Simulation summary

Compound & Symmetry & Theory & Result \\
\hline
tetragonal Ce$_{4}$AmN$_{5}$ & I4/mmm & DFT (r2SCAN) & magnetisation μ$_{0M}$ 0.64 T; spin polarization at the Fermi level 70 % \\
α-zinc borate phosphate & - & DFT (r2SCAN) & n(Zn 3d) per atom summed over filled states 9.9; VBM-referenced center of mass of the occupied Zn 3d partial DOS -4.20 eV; n(B 2p) per atom summed over filled states 1.0; VBM-referenced center of mass of the occupied B 2p partial DOS -4.65 eV; n(P 3p) per atom summed over filled states 1.0; VBM-referenced center of mass of the occupied P 3p partial DOS -5.42 eV \\
monoclinic Zn(O$_{2}$)F$_{2}$ & P2/c & r²SCAN+rVV10 shifted to the HSE06 gap & refractive index in the long-wavelength limit 1.46; electronic dielectric constant 2.15; RI at 589 nm 1.48; long-wavelength Δn 0.096; birefringence Δn at 589 nm 0.095; Abbe no. 49 \\
orthorhombic La$_{4}$O$_{4}$S$_{3}$ & Amm2 & DFT (r2SCAN) & electron band mass 0.53 m_0 \\
monoclinic ScNb$_{5}$Ru$_{6}$ & P2/m & DFT (r2SCAN) & CIELAB lightness 80; color coordinate a* -2; CIELAB b* -2; CIELAB chroma C* 2 \\
tetragonal Ac$_{2}$ONBr & I$\bar{4}$m2 & r²SCAN+rVV10 & m$_{h}$ (∥ ab) 1.0 m_0 \\
CaIrGe3 & I4mm & DFT (r2SCAN) & closest Ir–Ge contact distance 2.37 angstrom; closest Ca–Ge contact distance 3.24 angstrom \\
rhombohedral ScMg$_{3}$Rh$_{4}$ & R$\bar{3}$m & DFT (r2SCAN) & interband contribution to ε$_{2}$ at 0.5 eV 36; interband contribution to ε$_{2}$ at 0.75 eV 40; interband contribution to ε$_{2}$ at 1 eV 21; interband contribution to ε$_{2}$ at 1.25 eV 13; interband contribution to ε$_{2}$ at 1.5 eV 11; interband contribution to ε$_{2}$ at 2 eV 13 \\